{"formula": "an adatom of H on free-standing monolayer MoS2 (2H) under 4% biaxial tension", "xc": "rev-vdW-DF2", "remark": "depends on the cell's size; not checked against measurements", "binding energy of the free neutral atom to the sheet (positive if bound) [eV]": 1.16}
{"formula": "an adatom of Sc on free-standing monolayer 2H-WSe2", "xc": "rev-vdW-DF2", "remark": "the same atoms are lower as another defect; not checked against measurements", "binding energy of the free neutral atom to the sheet (positive if bound) [eV]": 1.53}